First-principles data

Crystal	Space group	Case	Theory	Remark	Result
Sc-doped layered hexagonal AlN (8.33% of cation sites, layers held flat)	-	clamped to the wurtzite phase's (0001) plane at +2% biaxial strain, one quasi-random Al44Sc4N48 cell	r2SCAN+rVV10	-	cell volume divided by the number of cation sites 19.21 Å3; c/a ratio 1.348; in-plane film stress, averaged over the two in-plane directions (tensile > 0) -19.5 GPa
H-adsorbed Ni(100) (θ = 4.2 H/nm², initially adsorbate-free surface)	-	reaction 1/2 H2(g) → H(surface), 0.96 nm² cell	rev-vdW-DF2//r2SCAN+rVV10	r2SCAN+rVV10 missed its lab check; a rebuilt layer, which a real surface needn't reach; its electronic state is in doubt	integral reaction energy at this coverage, averaged from zero coverage -0.48 eV; mean reaction energy between 1.0 nm⁻² and this coverage -0.48 eV
gas-phase reaction Ta(NtBu)(NMe2)3 + H2 → Ta(NtBu)H(NMe2)2 + HNMe2	-	-	transition-state theory on PBE0-D3(BJ)	not checked against measurements	common logarithm of the pseudo-unimolecular rate constant in s⁻¹ at 200 °C with the co-reactant at 100 Pa -6.4; common logarithm of the pseudo-unimolecular rate constant in s⁻¹ at 300 °C with the co-reactant at 100 Pa -4.6; common logarithm of the pseudo-unimolecular rate constant in s⁻¹ at 400 °C with the co-reactant at 100 Pa -3.3
polar orthorhombic HfO$_{2}$ (space group Pca2_1) with 6.25% of the cations replaced by Y and 6.25% by Ta	-	stress-free, one quasi-random Hf28Y2Ta2O64 cell, uniform polarization reversal with the polar and spacer layers swapping roles	r2SCAN+rVV10	another path to the same state is lower	volume per cation at the transition state 35.46 Å3; calculated electronic band gap (at the transition state) 4.67 eV
CaF2	Fm-3m	Sn on Ca's site	r2SCAN with HSE06 band edges	the host's gap may be too narrow	(2+/0) level relative to the valence band maximum 4.29 eV; (2+/0) level's depth below the conduction band minimum 5.16 eV; (0/2−) level relative to the valence band maximum 8.26 eV; (0/2−) level's depth below the conduction band minimum 1.18 eV
ordered Hf$_{0.5}$Zr$_{0.5}$O$_{2}$	Pc, monoclinic	Ti–H defect pair (Ti$_\text{Hf}$–H$_\text{i}$), an ordered alloy, in its lowest form at each charge	HSE06	not checked against measurements	(0/2−) level relative to the valence band maximum 4.27 eV; pressure coefficient of ε(0/-2) − E$_{V}$ 9 meV/GPa; pressure coefficient of the depth of the (0/-2) charge transition level below the conduction band edge 2 meV/GPa
amorphous In-Ga-Zn-O (In:Ga:Zn = 3:1:1)	-	In atom (neighbours O at 2.05, 2.10, 2.15, 2.22 and 2.22 Å; nearest metal Ga at 3.15 Å; 4.66 Å from the defect) at an O vacancy (charge +1; the missing O was bonded to 4 In; nearest metals In at 2.1 Å, In at 2.2 Å, In at 2.5 Å, In at 2.6 Å and In at 3.6 Å)	r2SCAN	not checked against measurements; a learned potential made the glass; the structure isn't a minimum in HSE06; this method's Ga and In couplings were 30 to 70% too small in two measured radicals; the isotropic part lacks core polarization; this form is never the stable one in HSE06	isotropic hyperfine constant A$_{iso}$ of ¹¹⁵In 129 MHz; principal ¹¹⁵In hyperfine coupling constant of least magnitude 123 MHz; ¹¹⁵In A-tensor principal value (middle by absolute value) 124 MHz; principal value of A(¹¹⁵In) with the largest magnitude 140 MHz
Pca2_1 HfO$_{2}$ (010) slab in vacuum (2 cation layers)	-	polar axis c, with 2 H2O taken up on each face per 26 Å² cell	HSE06 on r2SCAN+rVV10 geometries	the same calculation in r2SCAN+rVV10 missed its lab check	E$_{surf}$ (mean of both faces, relative to the crystal and free H2O at 0 K) -0.03 J m-2; reaction energy per H$_{2}$O taken up by the bare film (negative if exothermic) -1.495 eV